First-principles data

| formula | case | method | remark | quadrupole coupling C_Q of ¹⁷O [MHz] | field-gradient asymmetry η |
|---|---|---|---|---|---|
| low-density a-InGaZnO4 (ρ = 5.24 g/cm³) | O atom (bonded to 2 In and 1 Ga; 2.93 Å from the defect) at an O vacancy holding one H (charge -1; as H on metal; the missing O was bonded to 2 Ga and 1 Zn; nearest metals Ga at 1.4 Å, Ga at 1.4 Å, Zn at 1.9 Å, Ga at 3.8 Å and In at 3.8 Å) | r2SCAN | such values missed their lab check; a learned potential made the glass; metals trap two of the electrons, and in HSE06 such forms are almost never as stable as charge +1 | 4.90 | 0.58 |